r²SCAN+SOC gives palmierite-type O8Sr3V2 (ε_biax = +1.5% in the (10-10) plane) a strain energy Es of 3.332 meV/atom and a mean in-plane normal stress in the tension-positive convention of 2.447 GPa.
r²SCAN+rVV10 predicts that magnesium selenide (MgSe) (No. 136) (+1.12% shear deformation between [001] and [110]) has a strain energy Es of 0.145 meV/atom and a shearing stress of 0.160 GPa.
GGA-PBEsol predicts that copper cadmium tin telluride (Cu2CdSnTe4) (No. 121) (under uniaxial strain of -0.8% in the [001] direction) has a strain energy Es of 0.206 meV/atom and a uniaxial stress (+ tensile, − compressive) of -0.277 GPa.
PET-OMAD-S (machine-learned potential) predicts that alpha-AgGaO2 (-3% biaxial strain parallel to (0001), zero out-of-plane strain) has a strain energy Es of 23.36 meV/atom and a mean in-plane normal stress in the tension-positive convention of -11.24 GPa.
PET-OMAD-S (machine-learned potential) gives BeGe2MgP4 (No. 82) (ε_biax = +2% in the (110) plane) a strain energy Es of 7.387 meV/atom and a mean in-plane normal stress in the tension-positive convention of 2.957 GPa.
SevenNet-l3i5 (machine-learned potential) predicts that the V-Pd-Pt compound VPd2Pt (No. 123) (ε_biax = -0.8% in the (100) plane) has a strain energy Es of 1.395 meV/atom and a mean in-plane normal stress in the tension-positive convention of -1.900 GPa.
MACE-MPA-0 (machine-learned potential) gives LuZnPO (R-3m) (-0.8% uniaxial strain along [1-100]) a strain energy Es of 0.483 meV/atom and a uniaxial stress (+ tensile, − compressive) of -1.213 GPa.
r²SCAN+SOC predicts that calcium mercury chloride (CaHgCl2) (No. 166) (+2.25% shear deformation between [0001] and [11-20]) has a strain energy Es of 0.106 meV/atom and a shearing stress of 0.046 GPa.
GGA-PBEsol predicts that BiO6SbSr (No. 149) (under uniaxial strain of +3% in the [11-20] direction) has a strain energy Es of 5.624 meV/atom and a uniaxial stress (+ tensile, − compressive) of 4.051 GPa.
PET-OMat-S (machine-learned potential) predicts that the Sc-Hf-Ti compound ScHf4Ti (No. 38) (ε_biax = +1.2% in the (100) plane) has a strain energy Es of 4.013 meV/atom and a mean in-plane normal stress in the tension-positive convention of 2.409 GPa.
GGA-PBEsol predicts that cesium lead bromide (CsPbBr3) (No. 63) (ε_biax = +2.4% in the (010) plane) has a strain energy Es of 2.699 meV/atom and a mean in-plane normal stress in the tension-positive convention of 0.501 GPa.
GGA-PBEsol predicts that Hg6MgSe5Te2 (No. 160) (ε_biax = -1.6% in the (0001) plane) has a strain energy Es of 3.881 meV/atom and a mean in-plane normal stress in the tension-positive convention of -1.295 GPa.
PET-OMat-S (machine-learned potential) gives wurtzite AlN (P63mc) (+0.75% shear strain between [0001] and [1-100]) a strain energy Es of 0.206 meV/atom and a shearing stress of 0.832 GPa.
r²SCAN predicts that cubic InN (ε_biax = -1.5% in the (110) plane) has a strain energy Es of 5.497 meV/atom and a mean in-plane normal stress in the tension-positive convention of -3.775 GPa.
r²SCAN+D3(BJ)+SOC gives SrTa2O6 (C2/m) (+3.6% shear strain between [100] and [010]) a strain energy Es of 2.864 meV/atom and a shearing stress of 1.755 GPa.
rVV10 predicts that Ga4TeS3 (P3m1) (-0.75% biaxial strain in the (0001) plane) has a strain energy Es of 0.947 meV/atom and a mean in-plane normal stress in the tension-positive convention of -0.833 GPa.